Simulation summary

amorphous GeS2, reaction S-S + HCl → S-Cl + H-S of one molecule with one S-S bond, at one 2.05 Å bond picked for a low transition state, with the attacked S bonded to 1 S and 1 Ge, and the leaving S to 1 S and 1 Ge at an angle of 100° to the bond, in the product / r²SCAN+rVV10 (remark: a learned potential made the glass; the attacked bond doesn't fully break) / net atomic charge on the attacked S (Bader): -0.11 e / Bader charge of the leaving sulfur: -0.25 e / partial charge (Bader) on the molecule's Cl: -0.35 e / QTAIM charge of the transferred H atom: 0.04 e